First-principles data

interstitial O near the Si(001)/HfSiO4 interface, 0.7 Å into the Si from interface 2, the lower (001) face of Si against HfSiO4, bonded to 2 Si at charge 0 by hybrid DFT (HSE06) (remark: one site in one model; shallow levels aren't counted) -> q for all EF within the Si band gap 0.00 e
O dangling bond (backed by one Si) with added F near the interface of SiO2 on Si(001) (model 2), d_int = 3.8 Å (in a-SiO2, from interface #2) by DFT (r2SCAN) (remark: one site in one model; shallow levels aren't counted; a lower structure may be missing; the passivant doesn't stay bonded at the defect; the defect moves or rebonds away from this site; its depth differs with its charge) -> q for all EF within the Si band gap -1 e
N-site dangling bond with two Si back-bonds occupied by O instead of N, near the Si2N2O/Si(001) interface, d_int = 0.4 Å (in a-Si2N2O, from interface #1) by hybrid DFT (HSE06) (remark: one site in one model; shallow levels aren't counted) -> q for all EF within the Si band gap 0.00 e